Computed values

Q: What does WC give for the (112̄0) face of ordered K₀.₈Na₀.₂Cl [R3̄m] (4.4 Å thin film)?
A: The calculated minimum vertical band gap is 5.199 eV.